First-principles data

We ran ωB97X-D3(BJ) on the protolytic cleavage of a ligand from Ti(CH3)Cl3 by HN(CH3)2 yielding Ti(N(CH3)2)Cl3 and CH4 in the gas phase and found that its length of the first reactant's titanium–carbon bond undergoing reaction is 2.01 angstrom, its Mayer bond order of the first reactant's reacting titanium–carbon bond is 1.20, its Hirshfeld partial charge on the Ti atom of the first reactant is 0.45 e, its length of the reacting H–N bond in the second reactant is 1.01 angstrom and its Mayer bond index for the H-N bond that reacts in the second reactant is 0.98.
When the transition state of the gas-phase protolysis Ti(CH3)2Cp2 + HCl → Ti(CH3)2CpCl + CpH (via the spin-singlet route) is calculated with ωB97X-D3(BJ), the interatomic distance R(Ti-C) of the cleaving bond is 2.52 angstrom, the Ti–C Mayer BO (bond being broken) is 1.06, the interatomic distance R(H-Cl) of the cleaving bond is 1.87 angstrom, the H–Cl Mayer BO (bond being broken) is 0.29, the bond-forming Ti···Cl distance is 3.25 angstrom and the MBO(Ti···Cl) for the bond being formed is 0.33.
When the saddle point for the gas-phase Al(CH3)2Cl + TiCl4 → Al(CH3)Cl2 + Ti(CH3)Cl3 ligand-exchange reaction (via the spin-singlet route) is calculated with ωB97X-D3(BJ), the bond-forming Ti···C distance is 2.07 angstrom and the MBO(Ti···C) for the bond being formed is 1.07.